First-principles data

DFT-r2SCAN run on Nb6RhPd [Pm-3], (111) slab, Pd-terminated, with 3 Nb beneath and, on the other side, terminated by 3 Nb, with Rh beneath finished: surface energy averaged over both terminations = 2.55 J/m2, isotropic part of the mean tensile surface stress = 2.6 N/m
DFT-r2SCAN run on TiNi3-type ThPd3 [P63/mmc] finished: Pd–Pd nearest-neighbor distance = 2.80 angstrom, shortest Th–Pd bond length = 2.94 angstrom
DFT-r2SCAN run on NbAs (niobium arsenide) [I41md], dilute Ga impurity (remark: it replaces As) finished: ΔH_sol at saturation = 1.33 eV, ΔV = 1.2 Å³ per solute atom
r2SCAN+U run on CoSnO3 (cobalt metastannate) [R3c], (11-20) slab, O-terminated, with O and O beneath finished: shift of the outer O atoms toward the vacuum, relative to the slab midplane = -0.02 angstrom
DFT-r2SCAN run on LaNiIn [P-62m], (10-10) slab, La-terminated, with Ni beneath finished: isotropic surface stress f (tensile positive) = 1.1 N/m
DFT-r2SCAN run on Mg2AsN3 [Cmc21], (010) slab, N-terminated, with Mg2As beneath finished: shift of the outer N atoms toward the vacuum, relative to the slab midplane = -0.07 angstrom
DFT-r2SCAN run on SrCu4S3 [Cmcm], (001) slab, SrS-terminated, with Cu beneath, from the bulk band edges finished: ionization energy = 3.3 eV
DFT-r2SCAN run on Zr2Co3Ir [R-3m], (0001) slab, Zr-terminated, with Ir beneath finished: WF = 3.9 eV
r2SCAN with HSE06 band edges run on orthorhombic Sr2Si [Pnma], C on Si's site, in the growth that favours it most finished: E_f(q = +2, E_F = E_VBM) = 1.26 eV, E_f(q = +1, E_F = E_VBM) = 1.45 eV, E_f(q = 0, E_F = E_VBM) = 2.17 eV, E_f(q = -1, E_F = E_VBM) = 3.11 eV, E_f(q = -2, E_F = E_VBM) = 4.43 eV
r2SCAN+U run on 2H-cuprous ferrite [P63/mmc], (10-10) slab, CuO2-terminated, with 2 Fe beneath finished: calculated surface electronic gap = 0.90 eV
r2SCAN+rVV10 run on BiSbAs2 [R3m] finished: layer exfoliation energy = 31.2 meV/Å², exfoliation energy = 109 meV atom⁻¹, exfoliation energy E_exf referenced to a more stable stacking sequence = 36.4 meV/Å², work function difference ΔΦ between the two faces of the monolayer = 1.17 eV
DFT-r2SCAN run on Ti3NiAl2N [Fd-3m], (111) surface, ending in 3 Al over 3 Ti finished: WF = 4.4 eV